Simulation summary

Task: estimate the HSE06+D3(BJ) result for W2Re2S7Se (P3m1, trigonal).
Answer: formation enthalpy -0.7 eV/atom

Q: What does N12 give for SrN3Cl (P21/m, monoclinic)?
A: The formation enthalpy is -0.8 eV/atom.

Q: What does DFT-r2SCAN give for Y2SeS2 (C2/c)?
A: The formation enthalpy is -2.3 eV/atom.

Task: estimate the optB86b-vdW result for Ra3BaO4 (Cmmm, orthorhombic).
Answer: formation enthalpy -2.6 eV/atom